GeSSe (Pc, monoclinic)
functional: PBEsol
E_form: -0.3 eV atom⁻¹

NaAsNF (R3m, rhombohedral)
functional: SevenNet-0+D3(BJ) (machine-learned potential)
E_form: -1.0 eV atom⁻¹